Simulation summary

PBEsol gives a CsYSnCl6(11-20) slab (P312, trigonal) (slab thickness = 3.6 Å) an average nearest-neighbour interatomic distance of 2.585 Å, a slab thickness between the outermost nuclei of 3.360 Å and a minimum distance between any two atoms of 2.480 Å. HSE06 predicts that a bismuth selenide(0001) slab (R-3c, rhombohedral) (slab thickness = 9.7 Å) has a surface formation energy of 0.28 J m-2. PBEsol gives Te on the Ta site in lanthanum tantalate (Cmc2_1, orthorhombic) (25% Te substitution) (remark: doubtful: the moment doesn't fit the electron count, so bands are partly filled on this k-mesh) a calculated largest Eg near the Fermi energy of 1.670 eV and a calculated electronic gap between occupied and empty levels of 0.000 eV. v2-sregTM predicts that a BaPd4B(001) slab (Pnma, orthorhombic) (slab thickness = 11.9 Å) has a WF of 3.01 eV.